Q: What does r2SCAN+rVV10 shifted to the HSE06 gap give for C₂₀H₁₄O₄ (space group P1̄)?
A: The n(0) is 1.91, the electronic dielectric constant is 3.66, the RI at 589 nm is 2.02, the long-wavelength Δn is 0.507, the birefringence Δn at 589 nm is 0.640 and the constringence is 9.1.

Task: estimate the r2SCAN+rVV10 shifted to the HSE06 gap result for C₂₀H₃₂Ag₂N₆O₆P₂ (space group P1̄).
Answer: n(0) 1.76, electronic dielectric constant 3.10, RI at 589 nm 1.80, long-wavelength Δn 0.179, birefringence Δn at 589 nm 0.203 and constringence 29

Q: What does r2SCAN shifted to the HSE06 gap give for AgTmSe₂ (space group P2₁2₁2₁)?
A: The n(0) is 2.70, the electronic dielectric constant is 7.30, the RI at 589 nm is 2.97, the long-wavelength Δn is 0.096, the birefringence Δn at 589 nm is 0.108 and the optical absorption edge at 1 μm⁻¹ (direct transitions only) is 2.72 eV.

Q: What does r2SCAN+U+rVV10 shifted to the HSE06 gap give for In₂MnZnBr₆ (space group P1)?
A: The n(0) is 2.00, the electronic dielectric constant is 4.01, the RI at 589 nm is 2.08, the long-wavelength Δn is 0.021, the birefringence Δn at 589 nm is 0.026 and the constringence is 17.

Task: estimate the r2SCAN shifted to the HSE06 gap result for SnMgRbCs (space group Amm2).
Answer: n(0) 3.18, electronic dielectric constant 10.1, RI at 589 nm 3.30, long-wavelength Δn 0.587, birefringence Δn at 589 nm 1.575 and optical absorption edge at 1 μm⁻¹ (direct transitions only) 0.90 eV

Task: estimate the r2SCAN shifted to the HSE06 gap result for RbLi6IrO6 (space group R-3m).
Answer: n(0) 2.07, electronic dielectric constant 4.29, RI at 589 nm 2.30, long-wavelength Δn 0.153, birefringence Δn at 589 nm 1.147 and optical absorption edge at 1 μm⁻¹ (direct transitions only) 1.80 eV

Q: What does r2SCAN+rVV10 shifted to the HSE06 gap give for Pt₃Rb₂S₄ (space group Fmmm)?
A: The n(0) is 2.50, the electronic dielectric constant is 6.27, the RI at 589 nm is 2.72, the long-wavelength Δn is 0.133, the birefringence Δn at 589 nm is 0.074 and the optical absorption edge at 1 μm⁻¹ (direct transitions only) is 2.57 eV.

Task: estimate the r2SCAN+rVV10 shifted to the HSE06 gap result for Ca6P2NBr3 (space group C2/m).
Answer: n(0) 2.25, electronic dielectric constant 5.04, RI at 589 nm 2.41, long-wavelength Δn 0.034, birefringence Δn at 589 nm 0.077 and optical absorption edge at 1 μm⁻¹ (direct transitions only) 2.87 eV

Task: estimate the r2SCAN shifted to the HSE06 gap result for BiSeO₃Cl (space group P2₁2₁2₁).
Answer: n(0) 2.03, electronic dielectric constant 4.13, RI at 589 nm 2.09, long-wavelength Δn 0.098, birefringence Δn at 589 nm 0.108 and constringence 25

Q: What does r2SCAN shifted to the HSE06 gap give for BaZnCm₂O₅ (space group I4/mcm)?
A: The n(0) is 2.11, the electronic dielectric constant is 4.46, the RI at 589 nm is 2.16, the long-wavelength Δn is 0.024, the birefringence Δn at 589 nm is 0.027 and the constringence is 34.

Task: estimate the r2SCAN+rVV10 shifted to the HSE06 gap result for C₂₆H₃₂B₂N₂P₂ (space group P1̄).
Answer: n(0) 1.76, electronic dielectric constant 3.09, RI at 589 nm 1.80, long-wavelength Δn 0.246, birefringence Δn at 589 nm 0.274 and constringence 26

Q: What does r2SCAN+rVV10 shifted to the HSE06 gap give for Sr₃KBr₇ (space group Cmcm)?
A: The n(0) is 1.71, the electronic dielectric constant is 2.94, the RI at 589 nm is 1.74, the long-wavelength Δn is 0.008, the birefringence Δn at 589 nm is 0.008 and the constringence is 36.